Simulation summary

HSE06 run on YPdGa (Pnma), r2SCAN structure, axes b < a < c finished: ballistic conductance per area (across the (111) plane) = 0.484 ×10¹⁵ S/m²
ωB97X-D3(BJ) run on reactant complex of the gas-phase reaction HfCpCl3 + cyclo[NHSiH2NHSiH2] → Hf(cyclo[NSiH2NHSiH2])CpCl2 + HCl, singlet; second reactant: a molecular model of a silazane ring of two Si; surface modeled: silicon nitride finished: total Hirshfeld charge on the first reactant's atoms = -0.09 e